DD-PBE0 on HSE06 geometries run on alpha-alumina, magnesium–yttrium complex (Mg_Al–Y_Al), charge +1, spin 1, about C1 symmetry, nucleus: Al with 6 O at 1.83 to 2.01 Å, 1.88 Å from the atom with the most spin (remark: the isotropic part lacks core polarization) finished: ²⁷Al Fermi contact coupling A_iso = -13.3 MHz, ²⁷Al anisotropic hyperfine constant b (A∥ = a + 2b) = 0.61 MHz